First-principles data

CoSc$_{3}$Hf$_{3}$Sb$_{2}$ [P-62m, No. 189]; PBEsol+DMFT; largest lasting moment of a d shell in the paramagnet 0.182 μB; largest instantaneous moment of a d shell 1.457 μB; mass enhancement of the quasiparticles 1.048
Cu$_{2}$Sn$_{2}$PBi$_{3}$ [C2, No. 5]; HSE06 (remark: doubtful: it includes the strain energy of another functional's geometry); formation energy 0.1 eV per atom
Zn4SeTe2S [Cm], -0.8% uniaxial strain along [001]; r2SCAN; electron effective mass 0.16 electron masses
NiCr$_{5}$Nb$_{6}$ [Immm, No. 71], -3.6% uniaxial deformation along [001], cell otherwise fixed; HSE06; density of states within about 0.4 eV of the Fermi level 0.608 states/eV per atom; energy relative to the unstrained cell 19.48 meV/atom; uniaxial stress, positive in tension -12.35 GPa
Au$_{4}$CaP$_{2}$ [R-3m, No. 166]; MS2 (remark: doubtful: it includes the strain energy of another functional's geometry); formation energy -0.2 eV per atom
Ga$_{2}$PdMn [P4/mmm, No. 123]; PBEsol (remark: not the ground state); density of states within about 0.2 eV of the Fermi level 0.442 states/eV per atom; mean Fermi velocity 4.244 10⁵ m/s; spin polarisation near the Fermi level -36.85 %; shear modulus (Hill average) 60.43 GPa; Young's modulus (Hill average) 160.6 GPa; elastic constant C11 272.6 GPa
CsVAs2O7 [C2], +4.5% biaxial strain in the (010) plane, other dimensions held; r2SCAN; mean distance to the nearest neighbour 1.857 Å; shortest distance from V to its first shell of neighbours 2.004 Å; longest distance from V to its first shell of neighbours 2.168 Å
ordered FeIr$_{2}$In$_{0.75}$Ga$_{0.25}$ [Pm-3m, No. 221], using the Fe$_{4}$Co$_{8}$In$_{3}$Ga cell parameters; r2SCAN-L; density of states within about 0.4 eV of the Fermi level 0.647 states/eV per atom; spin polarisation near the Fermi level -63.66 %; largest spin moment on one atom 3.031 μB
VMn$_{3}$Ag$_{3}$Te$_{8}$ [R-3m, No. 166]; PET-OMat-S (machine-learned potential); bulk modulus 46 GPa
ordered Ga$_{0.625}$Al$_{0.375}$As [R3m, No. 160]; PBEsol; formation energy -0.4 eV per atom
Sn$_{2}$Rh [Cmce, No. 64]; HSE06; calculated band gap 0.0 eV; vs measured: Sn2Rh (C16, I4/mcm): band gap 0 eV (a metal, no gap)
MgIr$_{2}$Sc$_{4}$ [R-3m, No. 166]; vdW-DF-C09; density of states within about 0.2 eV of the Fermi level 0.868 states/eV per atom